Calculations on Mn7Ni4Al5 (P4mm) with r²SCAN, from the elastic constants yield a longitudinal sound speed of a polycrystal of 5.83 km/s, a shear sound speed of a polycrystal of 3.52 km/s and a Debye temperature from the elastic constants of 490 K.